Calculated properties

NbMoSe3Te (Pmn21), sheet, 1 layer by rVV10 -> ΔH_f -0.46 eV per atom
TaCu3Zn2 (P4/mmm), Sn substituting for Ta, 1 in 4 by r²SCAN -> density of states N(E) averaged over approximately E_F ± 0.4 eV 0.341 states/eV per atom